The (001) surface of SrPt4Ga2 (space group P42/mnm) (10.0 Å film) was studied in HSE06 (remark: doubtful: it includes the strain energy of another functional's geometry), where its surface energy per unit area equals 1.44 J/m². BaCu2Ga5 (space group Immm) was studied in PET-OMat-S (machine-learned potential), where its lowest Γ-point phonon frequency excluding acoustic modes (imaginary reported as negative) equals 60.31 1/cm. A film, in (110) orientation, of Sc5NiAg4 (approximately 9 Å thick, indexed in the ordered unit cell, with Cd on the outermost Ag sites) was studied in HSE06, where its theoretical VBM–CBM gap equals 0.00 eV. Within SOGGA, a (010)-oriented Mo2Co3Si4 surface (space group #44) (5.8 Å slab) is found to have an electronic DOS in a window of about ±0.2 eV centered on the Fermi energy of 0.709 states/eV per atom. Within AM05, the (10-11) surface of Ti2Au2C (space group R-3m) (10.5 Å film) is found to have a work function φ of 3.44 eV. Within rVV10, Nb replacing Bi (Nb_Bi) (next to 3 S) in sulphotsumoite (Bi3Te2S) (1 out of 18) is found to have a substitution energy of -0.03 eV. The (110) surface of AuCu4 (space group I4/m) (8.3 Å film) was studied in PBEsol, where its theoretical VBM–CBM gap equals 0.00 eV. Hf2Zr6ON (space group #225) was studied in PBEsol, where its electronic DOS in a window of about ±0.4 eV centered on the Fermi energy equals 0.804 states/eV per atom, its VRH shear modulus G equals 77.21 GPa, its E_Hill equals 196.5 GPa, its ω_max(Γ) of the simulation cell equals 543.3 1/cm, its formation energy referenced to the Pm-3m phases of HfZr3O and HfZr3N equals -11.05 meV/atom and its ν (Hill average) equals 0.273. Within r2SCAN, TiCoCu2 (space group #69) is found to have a cell length a of 4.877 Å, a b-axis length of 4.874 Å, a lattice parameter c of 8.033 Å, a density of 8.136 g/cc, a mean nearest-neighbor separation of 2.437 Å and an average nearest-neighbor distance around Ti (CN = 12) of 2.577 Å. Mo replacing vanadium (Mo_V) in Nb2V3Al (space group #166) (1 out of 12) was studied in r2SCAN+SOC, where its electronic DOS in a window of about ±0.4 eV centered on the Fermi energy equals 0.992 states/eV per atom. Within WC, MoFe4 (space group #139) is found to have an electronic DOS in a window of about ±0.2 eV centered on the Fermi energy of 0.672 states/eV per atom, a spin polarization ratio near the Fermi energy of 17.08 % and a largest local spin magnetic moment μ_spin of 2.502 μ_B. YLuW2N6 (space group C2/c) was studied in optPBE-vdW, where its theoretical VBM–CBM gap equals 2.24 eV. ZrFePd4 (space group #216) was studied in PET-OMat-S (machine-learned potential), where its K_0 equals 147 GPa. Within r2SCAN, Ca4SnP (space group P4/mmm) is found to have a cell length a of 5.074 Å, a lattice parameter c of 7.189 Å, a density of 2.781 g/cc, a mean nearest-neighbor separation of 3.071 Å and a smallest interatomic separation of 3.051 Å. Within vdW-DF-cx, Lu2O2Se (space group #194) is found to have a theoretical smallest valence-to-conduction band gap at the same k-point of 2.001 eV. TiVInC (space group #164) was studied in r2SCAN+D3(BJ), where its electronic DOS in a window of about ±0.4 eV centered on the Fermi energy equals 0.503 states/eV per atom.